First-principles data

Crystal  System  Method  Result
gaseous SbHF2⁺  doublet, rearranged, cation of: difluorohydridoantimony  ωB97X-D3(BJ)  antimony–hydrogen distance 2.938 angstrom; closest Sb-F distance 1.866 angstrom
gaseous SbH2(SMe)⁻  doublet, anion of: dihydrido(methanethiolato)antimony  ωB97X-D3(BJ)  Sb–H distance (center to ligand) 1.709 angstrom; antimony–sulfur distance 2.896 angstrom; angle H-Sb-H 92 deg; H–Sb–S angle 84 deg
gaseous SbH2Et  -  PBE0-D3(BJ)  Sb-H bond distance, center to ligand 1.712 angstrom; Sb-C bond distance, center to ligand 2.169 angstrom; intrinsic atomic orbital (IAO) charge of the central Sb atom 0.40 e; Bader partial charge on the Sb centre 0.98 e